Simulation summary

Within DFT-HSE06, N substituting for C (site 1 of 2) in GeSi11C2 [Cm] (1 in 6) is found to have an electronic density of states near the Fermi level (within about 0.4 eV) of 0.053 states/eV per atom.

Mg2Fe3P [R-3m, rhombohedral] was studied in DFT-r2SCAN (remark: not the ground state), where its electronic density of states near the Fermi level (within about 0.4 eV) equals 0.591 states/eV per atom, its near-EF spin polarization equals -41.60 % and its highest spin magnetic moment among all atomic sites equals 2.079 Bohr magnetons.

Within DFT-PBEsol, Mg2Ir2LiZn3 [C222, orthorhombic] is found to have an electronic density of states near the Fermi level (within about 0.4 eV) of 0.350 states/eV per atom.

Cu3Au-type Pt3Sn was studied in WC, where its electronic density of states near the Fermi level (within about 0.4 eV) equals 0.336 states/eV per atom.

Within DFT-PBEsol, Ag_Pd in Pd2B [Pnnm, orthorhombic] (sublattice concentration 1/16) is found to have an electronic density of states near the Fermi level (within about 0.4 eV) of 0.261 states/eV per atom.

Pt substituting for Ag in Sr6AgCu [P-31c] (1 in 4) was studied in r²SCAN+SOC, where its electronic density of states near the Fermi level (within about 0.4 eV) equals 0.848 states/eV per atom.

Within MGGAC, Ti2C [I41/amd] is found to have an electronic density of states near the Fermi level (within about 0.4 eV) of 0.498 states/eV per atom.

TiCu4 [I4/m, tetragonal] was studied in WC, where its electronic density of states near the Fermi level (within about 0.4 eV) equals 0.560 states/eV per atom.

Within MS-PBEl, AlB2-type ytterbium diboride is found to have an electronic density of states near the Fermi level (within about 0.4 eV) of 0.300 states/eV per atom.

Within HSE12, RuCo5Cu2 [P-6m2, hexagonal] (remark: doubtful: the cell isn't fully relaxed) is found to have an electronic density of states near the Fermi level (within about 0.4 eV) of 0.406 states/eV per atom, a near-EF spin polarization of -42.63 % and a highest spin magnetic moment among all atomic sites of 2.227 Bohr magnetons.

IrCuB [Fdd2] was studied in vdW-DF3-opt1, where its electronic density of states near the Fermi level (within about 0.4 eV) equals 0.231 states/eV per atom.

Pd_Au in CaY2Au2CuIn3 [Cm, monoclinic] (sublattice concentration 1/6) was studied in DFT-PBEsol, where its electronic density of states near the Fermi level (within about 0.4 eV) equals 0.491 states/eV per atom.

Within v2-sregTM, Cu4GaP10 [R3m] is found to have an electronic density of states near the Fermi level (within about 0.4 eV) of 0.344 states/eV per atom.

Within DFT-HSE06, Sn substituting for Al (site 1 of 2) in TiNbAl2 [I-4m2] (1 in 18) is found to have an electronic density of states near the Fermi level (within about 0.4 eV) of 0.495 states/eV per atom.

Within vdW-DF-cx, barium iridate (BaIrO3) [P63mc, hexagonal] is found to have an electronic density of states near the Fermi level (within about 0.4 eV) of 0.461 states/eV per atom.

Within DFT-PBEsol, EuZn [P4/mmm] is found to have an electronic density of states near the Fermi level (within about 0.4 eV) of 2.667 states/eV per atom and a highest spin magnetic moment among all atomic sites of 6.797 Bohr magnetons.